Computed values

Crystal & Space group & System & Method & Remark & Result \\
\hline
Sr2MnNbO6 (strontium manganese niobium oxide) & I4/m, tetragonal & (101) slab, outermost layer SrO, subsurface O and, on the other side, outermost layer O, subsurface Mn & r2SCAN meta-GGA & - & average surface energy 1.55 J/m2; mean surface stress (fxx + fyy)/2 (tension positive) -0.6 N/m \\
Ca4(CN2)N2 & Pnma & Li on Ca's site, site 4c at 0.11 0.25 0.17 & DD-RSH-CAM & - & (3+/2+) thermodynamic transition level above the valence band edge 1.20 eV; (3+/2+) thermodynamic transition level below the conduction band edge 2.22 eV; (0/1-) thermodynamic transition level above the valence band edge 1.27 eV; (0/1-) thermodynamic transition level below the conduction band edge 2.15 eV \\
1T-TiSe2 & - & neutral Se vacancy, Se-rich & r2SCAN+rVV10 & - & formation energy of the unrelaxed defect 3.07 eV \\
C5H5CoN5O3(001) & P-1, triclinic & outermost layer H, subsurface HO, from the bulk band edges & r2SCAN+rVV10 & - & EA 3.57 eV \\
CdBeS2 (cadmium beryllium sulfide) & Pna2_1, orthorhombic & substitutional In impurity at the Cd site & HSE06 hybrid DFT & - & (1+/0) thermodynamic transition level above the valence band edge 2.91 eV; (1+/0) thermodynamic transition level below the conduction band edge 0.69 eV; (0/1-) thermodynamic transition level above the valence band edge 2.97 eV; (0/1-) thermodynamic transition level below the conduction band edge 0.62 eV \\
La6SnP4 & Cmcm & (010) surface, ending in Sn (out of LaSn) over 2 La, La (out of LaSn) and 2 P & r2SCAN+rVV10 & - & E_vac − EF 3.18 eV \\
bixbyite In2O3 & Ia-3 & Mg on In's site next to a vacancy of In & HSE06 hybrid DFT & Mg_In–v_In(+2) can rearrange into a lower defect; the host may rearrange around Mg_In–v_In(+2) & magnetic moment (q = +2) 4 μ_B \\
Sb3AsS6(010) & Pmc2_1, orthorhombic & outermost layer S, subsurface As, S, S and Sb, from the bulk band edges & r2SCAN+rVV10 & - & EA 5.43 eV \\
SrCaCuGeSi2 & Fmmm & (001) surface, ending in 2 Ca over Ge & r2SCAN meta-GGA & - & E_vac − EF 2.86 eV \\
BaGe2P2 & P4_2mc, tetragonal & P vacancy & r2SCAN with HSE06 band edges & - & FWHM at 300 K of the luminescence from electron capture by a centre of charge +1 0.25 eV \\
hafnon (HfSiO4) & - & substitutional P impurity at the Si site next to a substitutional N impurity at the O site & HSE06 hybrid DFT & N_O–P_Si(-4) has rearranged away from the named sites; some electrons of N_O–P_Si(-4) may be the host's own & metastable (3-/4-) thermodynamic transition level above the valence band edge 6.06 eV; metastable (3-/4-) thermodynamic transition level below the conduction band edge 1.18 eV \\
CaB2C2(101) & I4/mcm, tetragonal & outermost layer B, subsurface C, from the bulk band edges & r2SCAN meta-GGA & - & ionization potential (IP) 4.41 eV \\
WSe2 & P63/mmc & Hf migration by the interstitial mechanism, bulk 2H, charge +2, unpaired electrons: 2 & HSE06 hybrid DFT & r2SCAN's barrier changed by -0.15 eV from the smaller supercell to the larger, so it may not be converged in the cell's size & ΔEm for migration in the (0 0 1) plane 0.87 eV \\
SnGe3Te4 & Pmmm & (001) surface, ending in half a plane of SnTe over GeTe & r2SCAN+rVV10 & - & isotropic surface stress f (tensile positive) 0.0 N/m \\
Hf3SiO8(111) & P-43m, cubic & outermost layer 3 O, subsurface O and Hf3Si, from the bulk band edges & r2SCAN meta-GGA & - & EA 3.47 eV \\
Ti-Al compound Ti3Al & P6_3/mmc, hexagonal & (0001) slab, outermost layer Ti3Al, subsurface Ti3Al & r2SCAN meta-GGA & - & surface energy γ 2.18 J/m2 \\